{"compound": "post-perovskite PtCaO3", "system": "temperature: 300", "method": "Boltzmann equation in the hybrid HSE06", "mean lattice thermal conductivity in HSE06 at 300 K [W/(m K)]": 26.7, "lattice thermal conductivity in its worst direction at 300 K by the Boltzmann equation in HSE06 [W/(m K)]": 11.58, "ratio of the best direction's lattice thermal conductivity to the worst's at 300 K by the Boltzmann equation in HSE06": 4.02, "mean width of the phonons, as a share of their frequency, at 300 K by the Boltzmann equation in HSE06 [%]": 0.77, "share of the lattice thermal conductivity that is tunnelling between modes at 300 K by the Boltzmann equation in HSE06 [%]": 0.72}
{"compound": "IOF5", "space_group": "I4", "method": "the Bethe-Salpeter equation for an X-ray absorption spectrum (on r2SCAN's bands)", "cross-section at the first peak of the O K edge by the Bethe-Salpeter equation [Mb]": 3.41}
{"compound": "PtCs2Te8Se8", "space_group": "P-4b2", "system": "temperature: 300", "method": "Boltzmann equation in r2SCAN+rVV10", "mean lattice thermal conductivity at 300 K by the Boltzmann equation in r2SCAN [W/(m K)]": 0.25, "lattice thermal conductivity in its worst direction at 300 K by the Boltzmann equation in r2SCAN [W/(m K)]": 0.18, "ratio of the best direction's lattice thermal conductivity to the worst's at 300 K by the Boltzmann equation in r2SCAN": 1.67, "mean width of the phonons, as a share of their frequency, in r2SCAN with dispersion forces at 300 K [%]": 7.6, "share of the lattice thermal conductivity that is tunnelling between modes in r2SCAN with dispersion forces at 300 K [%]": 58}
{"compound": "IrNaSe2", "space_group": "P63/mmc", "method": "r2SCAN+rVV10", "formation energy [eV/atom]": -0.70}
{"compound": "half-Heusler SnPdTi", "space_group": "F-43m", "method": "Meep, on r2SCAN with the gap of HSE06", "wire-grid extinction ratio at 365 nm [dB]": 33.2, "wire-grid transmittance at 365 nm [%]": 64}
{"compound": "ZnCu2SiTe2S2", "space_group": "C2", "method": "DFT (r2SCAN)", "net magnetic moment [μB/atom]": 0.00}
{"compound": "MgSr3BaRbSbTe4(111) surface", "space_group": "P4/nmm", "method": "DFT (r2SCAN)", "surface energy [J/m2]": 0.37}
{"compound": "Sc2TeS", "space_group": "P63/mmc", "method": "DFT (r2SCAN)", "volume [Å³/atom]": 21.1}